First-principles data

A Bi-on-Al substitution in alpha-AlF3 was studied in r2SCAN with HSE06 band edges, where its no-phonon line energy for electron trapping by the defect in charge state +1 equals 8.00 eV, its reorganization energy for electron capture by the q = +1 defect equals 1.41 eV, its mean phonon energy Eph for capture of an electron by the +1 charge state equals 82 meV, its HR factor S, lower limit (e⁻ capture, charge state +1) equals 17.2, its classical nonradiative multiphonon (NMP) barrier for electron capture in charge state +1 equals 7.73 eV and its free-to-bound emission linewidth at 300 K (electron capture in charge state +1) equals 0.83 eV. Zirconium at the magnesium position (ZrMg) in ordered Mg0.5Zn0.5Se in P-4m2, no. 115 (ordered alloy) was studied in DD-RSH-CAM, where its ZPL for capture of a valence-band hole (initial charge state +1) equals 1.88 eV, its reorganization energy for hole capture by the q = +1 defect equals 0.41 eV, its ⟨ħω⟩ (h⁺ capture, initial q = +1) equals 27 meV, its lower bound on the electron–phonon coupling strength (Huang–Rhys S) for hole capture at defect charge +1 equals 15.0, its classical activation energy for non-radiative capture of a hole by the defect with charge +1 equals 1.34 eV and its PL band maximum ħω_max for radiative capture of a VBM hole in charge state +1 equals 1.47 eV. Within r2SCAN with HSE06 band edges, ruthenium at the magnesium position (RuMg) in magnesium aluminum oxide spinel in Fd-3m, no. 227 is found to have a ZPL for capture of a valence-band hole (initial charge state 0) of 3.62 eV, a reorganization energy for hole capture by the q = 0 defect of 1.00 eV, a ⟨ħω⟩ (h⁺ capture, initial q = 0) of 89 meV, a lower bound on the electron–phonon coupling strength (Huang–Rhys S) for hole capture at defect charge 0 of 11.3, a classical activation energy for non-radiative capture of a hole by the defect with charge 0 of 1.70 eV and a luminescence band width at 300 K for capture of a hole by the defect with charge 0 of 0.73 eV. Within DD-RSH-CAM, interstitial Mo in rhombohedral BaTiO3 in R3m (remark: a lower state may be missing; a charge may not be stable; the guest may have taken a host atom's site; this method missed its lab check on levels) is found to have a ZPL for capture of a valence-band hole (initial charge state +4) of 2.69 eV, a reorganization energy for hole capture by the q = +4 defect of 1.32 eV, a ⟨ħω⟩ (h⁺ capture, initial q = +4) of 57 meV, a lower bound on the electron–phonon coupling strength (Huang–Rhys S) for hole capture at defect charge +4 of 23.2, a classical activation energy for non-radiative capture of a hole by the defect with charge +4 of 0.36 eV and a PL band maximum ħω_max for radiative capture of a VBM hole in charge state +4 of 1.37 eV. Silver in an interstitial position (Ag_i) in rhombohedral yttrium oxyfluoride in R-3m, no. 166 was studied in r2SCAN with HSE06 band edges (remark: a lower state may be missing), where its ZPL for capture of a valence-band hole (initial charge state -1) equals 5.27 eV, its reorganization energy for hole capture by the q = -1 defect equals 1.54 eV, its ⟨ħω⟩ (h⁺ capture, initial q = -1) equals 43 meV, its classical activation energy for non-radiative capture of a hole by the defect with charge -1 equals 2.26 eV and its luminescence band width at 300 K for capture of a hole by the defect with charge -1 equals 0.73 eV. Within DD-RSH-CAM, palladium at the aluminum position (PdAl) in ordered In0.125Al0.875N in Cm, no. 8 (ordered-alloy cell, site 2a, N coordination number 4, mean interatomic distance to these N atoms 1.91 Å) is found to have a no-phonon line energy for electron trapping by the defect in charge state 0 of 2.66 eV, a reorganization energy for electron capture by the q = 0 defect of 0.56 eV, a mean phonon energy Eph for capture of an electron by the 0 charge state of 82 meV, a HR factor S, lower limit (e⁻ capture, charge state 0) of 6.8, a classical nonradiative multiphonon (NMP) barrier for electron capture in charge state 0 of 1.99 eV and a luminescence band maximum for radiative capture of an electron by the defect with charge 0 of 2.11 eV. Within r2SCAN with HSE06 band edges, titanium in an interstitial position (Ti_i) in cubic zinc sulphide (remark: a lower state may be missing) is found to have a ZPL for capture of a valence-band hole (initial charge state +1) of 1.78 eV, a reorganization energy for hole capture by the q = +1 defect of 0.31 eV, a ⟨ħω⟩ (h⁺ capture, initial q = +1) of 35 meV, a lower bound on the electron–phonon coupling strength (Huang–Rhys S) for hole capture at defect charge +1 of 8.9, a classical activation energy for non-radiative capture of a hole by the defect with charge +1 of 1.74 eV and a luminescence band width at 300 K for capture of a hole by the defect with charge +1 of 0.32 eV. Silver in an interstitial position (Ag_i) in ferroelectric LN in R3c, no. 161 was studied in DD-RSH-CAM (remark: a lower state may be missing; a charge may not be stable; the guest may have taken a host atom's site; this method missed its lab check on levels), where its no-phonon line energy for electron trapping by the defect in charge state +2 equals 3.94 eV, its reorganization energy for electron capture by the q = +2 defect equals 1.42 eV, its mean phonon energy Eph for capture of an electron by the +2 charge state equals 59 meV, its HR factor S, lower limit (e⁻ capture, charge state +2) equals 23.9, its classical nonradiative multiphonon (NMP) barrier for electron capture in charge state +2 equals 1.12 eV and its luminescence band maximum for radiative capture of an electron by the defect with charge +2 equals 2.52 eV. Within r2SCAN with HSE06 band edges, iodine at the phosphorus position (IP) in ordered Ga0.25Al0.75P in P-43m, no. 215 (ordered alloy) is found to have a ZPL for capture of a valence-band hole (initial charge state 0) of 1.69 eV, a reorganization energy for hole capture by the q = 0 defect of 0.24 eV, a ⟨ħω⟩ (h⁺ capture, initial q = 0) of 34 meV, a classical activation energy for non-radiative capture of a hole by the defect with charge 0 of 2.15 eV and a luminescence band width at 300 K for capture of a hole by the defect with charge 0 of 0.28 eV. Within HSE06, tin at the magnesium position (SnMg) in ordered Mg0.5Zn0.5O in Pmc21, no. 26 (ordered alloy) (remark: a charge may not be stable) is found to have a ZPL for capture of a valence-band hole (initial charge state +1) of 2.88 eV, a reorganization energy for hole capture by the q = +1 defect of 0.90 eV, a ⟨ħω⟩ (h⁺ capture, initial q = +1) of 70 meV, a lower bound on the electron–phonon coupling strength (Huang–Rhys S) for hole capture at defect charge +1 of 12.9, a classical activation energy for non-radiative capture of a hole by the defect with charge +1 of 1.08 eV and a PL band maximum ħω_max for radiative capture of a VBM hole in charge state +1 of 1.98 eV. Yttrium at the zinc position (YZn) in ordered ZnSe0.25S0.75 in P-43m, no. 215 (ordered alloy) was studied in DD-RSH-CAM (remark: a charge may not be stable; this method missed its lab check on levels), where its ZPL for capture of a valence-band hole (initial charge state 0) equals 3.46 eV, its reorganization energy for hole capture by the q = 0 defect equals 0.73 eV, its ⟨ħω⟩ (h⁺ capture, initial q = 0) equals 26 meV, its lower bound on the electron–phonon coupling strength (Huang–Rhys S) for hole capture at defect charge 0 equals 28.0, its classical activation energy for non-radiative capture of a hole by the defect with charge 0 equals 2.56 eV and its PL band maximum ħω_max for radiative capture of a VBM hole in charge state 0 equals 2.73 eV. Within r2SCAN with HSE06 band edges, interstitial Cr in wurtzite BeO in P63mc (remark: a lower state may be missing; an unsure finite-size correction) is found to have a ZPL for capture of a valence-band hole (initial charge state +1) of 5.19 eV, a reorganization energy for hole capture by the q = +1 defect of 1.48 eV, a ⟨ħω⟩ (h⁺ capture, initial q = +1) of 109 meV, a lower bound on the electron–phonon coupling strength (Huang–Rhys S) for hole capture at defect charge +1 of 13.5, a classical activation energy for non-radiative capture of a hole by the defect with charge +1 of 2.33 eV and a luminescence band width at 300 K for capture of a hole by the defect with charge +1 of 0.96 eV. Within r2SCAN+rVV10 with HSE06 band edges, tin at the selenium position (SnSe) in antimonselite (antimony triselenide) (Wyckoff 4c, CN = 3 (Sb), d_avg = 2.87 Å) is found to have a ZPL for capture of a valence-band hole (initial charge state +3) of 0.81 eV, a reorganization energy for hole capture by the q = +3 defect of 0.42 eV, a ⟨ħω⟩ (h⁺ capture, initial q = +3) of 14 meV, a lower bound on the electron–phonon coupling strength (Huang–Rhys S) for hole capture at defect charge +3 of 31.1, a classical activation energy for non-radiative capture of a hole by the defect with charge +3 of 0.09 eV and a luminescence band width at 300 K for capture of a hole by the defect with charge +3 of 0.35 eV. Strontium at the aluminum position (SrAl) in luzonite Ga0.75Al0.25As in P-43m, no. 215 (ordered alloy) was studied in DD-RSH-CAM (remark: a lower state may be missing; this method missed its lab check on levels), where its no-phonon line energy for electron trapping by the defect in charge state 0 equals 1.37 eV, its reorganization energy for electron capture by the q = 0 defect equals 0.10 eV, its mean phonon energy Eph for capture of an electron by the 0 charge state equals 24 meV, its classical nonradiative multiphonon (NMP) barrier for electron capture in charge state 0 equals 4.20 eV, its luminescence band maximum for radiative capture of an electron by the defect with charge 0 equals 1.27 eV and its free-to-bound emission linewidth at 300 K (electron capture in charge state 0) equals 0.17 eV. Within r2SCAN with HSE06 band edges, palladium in an interstitial position (Pd_i) in α-calcium fluoride (remark: a lower state may be missing) is found to have a ZPL for capture of a valence-band hole (initial charge state 0) of 5.13 eV, a reorganization energy for hole capture by the q = 0 defect of 1.68 eV, a ⟨ħω⟩ (h⁺ capture, initial q = 0) of 49 meV, a lower bound on the electron–phonon coupling strength (Huang–Rhys S) for hole capture at defect charge 0 of 34.4, a classical activation energy for non-radiative capture of a hole by the defect with charge 0 of 1.77 eV and a luminescence band width at 300 K for capture of a hole by the defect with charge 0 of 0.79 eV. Within r2SCAN with HSE06 band edges, gold at the boron position (AuB) in Al7BN8 in Cm, no. 8 (ordered alloy) is found to have a no-phonon line energy for electron trapping by the defect in charge state -1 of 2.54 eV, a reorganization energy for electron capture by the q = -1 defect of 0.67 eV, a mean phonon energy Eph for capture of an electron by the -1 charge state of 73 meV, a HR factor S, lower limit (e⁻ capture, charge state -1) of 9.2, a classical nonradiative multiphonon (NMP) barrier for electron capture in charge state -1 of 1.30 eV and a free-to-bound emission linewidth at 300 K (electron capture in charge state -1) of 0.55 eV.